DFT results

Compound	Case	Functional	Remark	Result
reaction Co(EtCp)* + H* → Co* + EtCpH* on Si-terminated CoSi2(111)	EtCpH: 1-ethylcyclopentadiene	harmonic transition-state theory on RPBE//rev-vdW-DF2	the saddle is only one stage's, and another may be higher; DFT didn't follow the whole path; the saddle is mainly another motion than the bond's breaking	log10 of the forward rate coefficient in s⁻¹ per surface site at 200 °C, for unit coverages of the reactants -5.6; log10 of the forward rate coefficient in s⁻¹ per surface site at 300 °C, for unit coverages of the reactants -2.3; log10 of the forward rate coefficient in s⁻¹ per surface site at 400 °C, for unit coverages of the reactants 0.0; log₁₀(k_−1/s⁻¹), reverse step, per site with θ = 1 for each reacting adsorbate, T = 300 °C 10.6
interstitial molecular O2 in amorphous InGaZnO4	site beside a cavity, triplet O2 when q = 0, no metal–O bond at either end, n-type limit with EF at the CBM, vs. O2 gas	HSE06 hybrid DFT	a learned potential made the glass; not checked against measurements, and a related check on crystals missed; without dispersion; one site in one model	formation energy in charge state 0 1.14 eV; formation energy in charge state -1 0.08 eV; formation energy in charge state -2 -0.06 eV